WC predicts that the Y3Rh2PdIn3(10-10) surface (#189) (6.5 Å thick film) has a density of states within about 0.2 eV of the Fermi energy of 0.680 states/eV per atom.
PBEsol predicts that the FeCo4(0001) surface (#166) (4.0 Å thick film) has a density of states within about 0.2 eV of the Fermi energy of 1.380 states/eV per atom, a spin polarization around the Fermi energy of -81.89 % and a maximum local spin moment of 2.786 μB.
rVV10 gives the rhombohedral trinickel diselenide(0001) surface (19.0 Å thick film) a density of states within about 0.2 eV of the Fermi energy of 0.647 states/eV per atom.
r2SCAN+D3(BJ)+SOC gives the Ag4Sn(101) surface (#87) (3.5 Å thick film) a density of states within about 0.2 eV of the Fermi energy of 0.356 states/eV per atom.